Calculated properties

## Langmuir–Hinshelwood step Ru(acac)2* + O* → Ru(acac)* + CH₃C(O)₂CHC(CH₃)O* over Ru(101̄1), acac: acetylacetonate
harmonic transition-state theory on r2SCAN+rVV10//rev-vdW-DF2 results
remark: the same calculation in rev-vdW-DF2 missed its lab check on barriers; the path may rise further; a much lower path may exist; only an estimate, as no saddle converged
log10 of the forward rate coefficient in s⁻¹ per surface site at 200 °C, for unit coverages of the reactants: -13.5
log10 of the forward rate coefficient in s⁻¹ per surface site at 300 °C, for unit coverages of the reactants: -9.0
log10 of the forward rate coefficient in s⁻¹ per surface site at 400 °C, for unit coverages of the reactants: -5.8